AgCd₂In₂NaS₆ (Pm), (1,1) superlattice | r2SCAN meta-GGA | hole conductivity effective mass (directional harmonic mean) 0.586 m_0
CuIrNbRu (Pmmm) | DFT (PBEsol) | calculated energy gap 0.0 eV